Formula & System & Functional & Remark & W–V pair migration energy along [2$\bar{1}$$\bar{1}$0] (Ru sites) [eV] & W–V pair migration energy along [01$\bar{1}$0] (Ru sites) [eV] \\
\hline
W diffusion along the coincidence interface of Ru(0001) with two sheets of graphene & matched at 13:16 surface cells, rotated by 13.9°, graphene strained by -1% and -1% & r2SCAN+rVV10 & the same calculation in r2SCAN missed its lab check; an idealized interface & 2.70 & 2.70 \\